Calculated properties

Task: estimate the ωB97M-V//r2SCAN+rVV10 result for the reaction O-H* + Hf(NO3)4 → O-Hf(NO3)3* + HNO3 on hydroxylated monoclinic ZrO2(-111) facet bearing 4.5 bridging OH groups per square nanometer (1.33 nm² surface unit cell) (remark: r2SCAN+rVV10 missed its lab check on barriers; a higher saddle may lie on the way; a lower path may exist; the saddle may be that of another motion).
Answer: transition-state energy relative to the separated reactants -2.18 eV

Task: estimate the r2SCAN+rVV10 result for the reaction Sn* + 4 F* + 3 HCl(g) → Sn vacancy + SnFCl3(g) + 3 HF(g) at a top Sn atom (originally bonded to 6 F) on SnF4(001) (1.65 nm² cell) (remark: this method missed its lab check on which materials etch).
Answer: overall reaction energy per removed atom 3.42 eV

Task: estimate the r2SCAN+rVV10 result for the reaction N-H* + Si2H6 → N-SiH3* + SiH4 on a-Si3N4 surface bearing 4.3 NH2 groups and 4.3 NH groups per nm² (1.16 nm² surface unit cell) (remark: one patch of a glass that a learned potential made; the slab has a lower form).
Answer: dTS(H–Si) of the bond formed in the reaction 2.32 Å, dTS(Si–N) of the bond formed in the reaction 1.84 Å, dTS(N–H) of the bond cleaved in the reaction 1.06 Å, transition-state distance of the cleaved Si-Si bond 3.07 Å, lower bound on the imaginary frequency along the reaction coordinate at the transition state 171 cm^-1 and ΔZPE‡ relative to the separated reactants -0.01 eV

Task: estimate the LAK on r2SCAN geometries result for an O atom (bonded to 3 Ga; 1.92 Å from the defect) at an O vacancy (charge +2; the missing O was bonded to 4 Ga; nearest metals Ga at 2.1 Å, Ga at 2.2 Å, Ga at 2.3 Å, Ga at 2.4 Å and Ga at 3.3 Å) in Ga2O3 (amorphous) (remark: such values missed their lab check; a learned potential made the glass).
Answer: C_Q(¹⁷O) 3.70 MHz